Hf2S2Se4V (P3m1) by rev-vdW-DF2 -> formation energy -1.20 eV/atom
GaNSiSr2 (P21/m) by r²SCAN -> formation energy -0.74 eV/atom
CGa2S (I-42d) by SevenNet-l3i5 (machine-learned potential) -> formation energy -0.15 eV/atom
Cu3Pt4 (I4/mmm) by PET-MAD-S 1.6 (machine-learned potential) -> formation energy -0.11 eV/atom
Al3Rh4W (I4/mmm) by PET-OMat-S (machine-learned potential) -> formation energy -0.67 eV/atom
samarium disulfide (P21/c) by PBEsol -> formation energy -1.68 eV/atom
La4PTe3 (Cmmm) by LDA (remark: doubtful: it includes the strain energy of another functional's geometry) -> formation energy -1.61 eV/atom
CO2-III (Cmce) by r²SCAN (remark: doubtful: it includes the strain energy of another functional's geometry) -> formation energy -1.35 eV/atom
AgPd2Zn (P4/mmm), started as Cmmm by HSE06 -> formation energy -0.43 eV/atom
AuNi9Sn2 (P4/mmm) by r²SCAN (remark: doubtful: it includes the strain energy of another functional's geometry) -> formation energy -0.04 eV/atom
PbPu (Cmmm) by r²SCAN -> formation energy -0.53 eV/atom
CoNi3Al4 (P4/mmm) by PBEsol -> formation energy -0.65 eV/atom